[SevenNet-0 (machine-learned potential)] Fe6GaGe in No. 123: elastic stiffness coefficient c44 = 82.70 GPa, Poisson's ratio (Voigt–Reuss–Hill average) = 0.355, longitudinal sound speed in the polycrystalline material = 5.577 km/s, v_t (polycrystal) = 2.643 km/s, Debye temperature (elastic) = 385.2 K
[PET-OMat-S (machine-learned potential)] Cu2MoTi3 in No. 164: elastic stiffness coefficient c44 = 29.53 GPa, Poisson's ratio (Voigt–Reuss–Hill average) = 0.386, longitudinal sound speed in the polycrystalline material = 5.189 km/s, v_t (polycrystal) = 2.238 km/s, Debye temperature (elastic) = 306.0 K
[SevenNet-l3i5 (machine-learned potential)] Bi2CaNbO6 in No. 146: elastic stiffness coefficient c44 = 25.05 GPa, Poisson's ratio (Voigt–Reuss–Hill average) = 0.330, longitudinal sound speed in the polycrystalline material = 3.498 km/s, v_t (polycrystal) = 1.761 km/s, Debye temperature (elastic) = 238.0 K
[PET-MAD-S 1.6 (machine-learned potential)] GaIrRhSc3 in No. 139: elastic stiffness coefficient c44 = 63.27 GPa, Poisson's ratio (Voigt–Reuss–Hill average) = 0.334, longitudinal sound speed in the polycrystalline material = 4.699 km/s, v_t (polycrystal) = 2.348 km/s, Debye temperature (elastic) = 303.4 K